DFT results

* Mg2Ge2PAs3 in C2: r2SCAN m_h* (harmonic average over directions) 0.227 m0, shear modulus (VRH average) 31.01 GPa, Young's modulus (Voigt–Reuss–Hill average) 79.94 GPa, ν_VRH 0.289, polycrystalline longitudinal sound velocity 5.176 km s⁻¹, polycrystalline transverse sound velocity 2.820 km s⁻¹
* Li3BiO4 in I-43m: r2SCAN (remark: doubtful) m_h* (harmonic average over directions) 2.357 m0
* CuCoS2 in R-3m: PBEsol+U m_h* (harmonic average over directions) 0.613 m0
* Ba2CuAu3P8 in C2: r2SCAN m_h* (harmonic average over directions) 0.234 m0, mixing enthalpy with respect to Fddd BaAu2P4 and Fddd BaCu2P4 0.656 meV per atom
* Al2PSb in Fdd2: PBEsol m_h* (harmonic average over directions) 0.296 m0
* ZnBi2O4 in C2/m: r2SCAN+rVV10 m_h* (harmonic average over directions) 0.989 m0
* Cs3InBr4 in I4/mmm: r2SCAN-L m_h* (harmonic average over directions) 0.733 m0
* SiGeC4N8 in P-43m: PBEsol (remark: doubtful) m_h* (harmonic average over directions) 1.056 m0
* Cu4C4N4Se3S in Cm: r2SCAN m_h* (harmonic average over directions) 0.621 m0, mixing enthalpy with respect to P63mc CuCNS and P63mc CuCNSe 2.612 meV per atom
* Rb2MgHF3 in Immm: MS0 m_h* (harmonic average over directions) 2.336 m0
* In2Al3GaP6 in Cm: PBEsol m_h* (harmonic average over directions) 0.297 m0, mixing enthalpy with respect to C2/m InGa2P3 and C2/m InAl2P3 -3.319 meV per atom
* NaLiBe2P2 in P-3m1: PBEsol m_h* (harmonic average over directions) 0.448 m0, shear modulus (VRH average) 42.81 GPa, Young's modulus (Voigt–Reuss–Hill average) 102.0 GPa, elastic constant C11 198.2 GPa, elastic constant C12 45.44 GPa
* CdSbO3 in R3: TM m_h* (harmonic average over directions) 2.085 m0
* K2CdGeSe3S in Cm: r2SCAN (remark: doubtful) m_h* (harmonic average over directions) 0.935 m0
* RbAgI2 in I-4m2: LDA m_h* (harmonic average over directions) 0.628 m0
* Be2Mg4Te3Se2S in Cm: r2SCAN+D4 m_h* (harmonic average over directions) 0.500 m0, mixing enthalpy with respect to Cm BeMg2Te2Se and Cm BeMg2SeS2 -4.889 meV per atom
* Sr6SiGeN6 in R3: PBEsol (remark: doubtful: the gap is so narrow that the bands may be inverted) m_h* (harmonic average over directions) 0.824 m0
* W2Mo3S9Se in Cm, isolated sheet, 1L nanosheet: r2SCAN+D3(BJ) (remark: doubtful) m_h* (harmonic average over directions) 2.762 m0
* SiBiTe3 in R-3, sheet, 1 layer: LDA m_h* (harmonic average over directions) 0.838 m0
* W2MoSe4Te2 in Cm: rev-vdW-DF2 m_h* (harmonic average over directions) 1.047 m0
* NaLiZnTe2 in P3m1: MVS m_h* (harmonic average over directions) 0.596 m0
* CdZn2SeTe2 in I-4m2: r2SCAN m_h* (harmonic average over directions) 0.231 m0
* BaSrNi2O6 in P-6m2: PBEsol (remark: doubtful) m_h* (harmonic average over directions) 4.817 m0
* CaSb2F12 in C2: LDA (remark: doubtful) m_h* (harmonic average over directions) 8.047 m0
* Ga3AlAs4 in Fmm2: r2SCAN m_h* (harmonic average over directions) 0.161 m0
* Mg2CdZnTe4 in Cm: PBEsol m_h* (harmonic average over directions) 0.350 m0, shear modulus (VRH average) 13.81 GPa, Young's modulus (Voigt–Reuss–Hill average) 37.16 GPa, Γ-point frequency of the computational cell's topmost phonon branch 264.6 cm^-1, mixing enthalpy with respect to Cm Cd3ZnTe4 and Cm Mg3ZnTe4 1.102 meV per atom, ν_VRH 0.346
* aluminium antimonide (AlSb) in P42/mnm: LAK m_h* (harmonic average over directions) 0.283 m0; vs experimental value: AlSb (zincblende, F-43m): hole mass = 0.4 m_e (300 K)
* In2Ga2TeSe2S in Pm: LDA m_h* (harmonic average over directions) 0.149 m0, mixing enthalpy with respect to Pm In4TeSe2S and Pm Ga4TeSe2S 19.60 meV per atom
* Ga3Al2As3Sb2 in Cm: PBEsol m_h* (harmonic average over directions) 0.108 m0, shear modulus (VRH average) 36.31 GPa, Young's modulus (Voigt–Reuss–Hill average) 91.24 GPa, ν_VRH 0.257, empirically estimated Vickers hardness 5.482 GPa
* BaSrSn3O8 in Cm: r2SCAN m_h* (harmonic average over directions) 2.583 m0, median energy of optical excitations 9.526 eV, mixing enthalpy with respect to C2/m Ba2Sn3O8 and C2/m Sr2Sn3O8 7.585 meV per atom
* GaAl4PAs4 in Cm: LDA m_h* (harmonic average over directions) 0.220 m0
* Ba5Bi2O2 in C2/m: r2SCAN (remark: doubtful) m_h* (harmonic average over directions) 1.254 m0